Al₃Ti growth on the Al-terminated Al₃Ti(110) surface by thermal ALD with sequential pulses of Ti(CH₃CH(CH₃)O)4, Al(CH₃)₃ and finally H₂, doses: 10 Pa for 2 s then 100 Pa for 10 s then 100 Pa for 10 s, with 5 s purges; a mean-field microkinetic model on rev-vdW-DF2 (worse than guessing on published processes) (remark: this model missed its lab check; the model has no sink for the precursor's carbon, so any that stays limits growth; saturation is unsure, as dense layers rebuild the surface; no growth of Al3Ti, with solid TiC favoured; that may be false, as this functional puts deposition too far uphill; not yet steady); net Al atom uptake per ALD cycle at 100 °C 0.027 atoms/nm²; net Ti atom uptake per ALD cycle at 100 °C 0.013 atoms/nm²; net Al atom uptake per ALD cycle at 200 °C 0.026 atoms/nm²; net Ti atom uptake per ALD cycle at 200 °C 0.011 atoms/nm²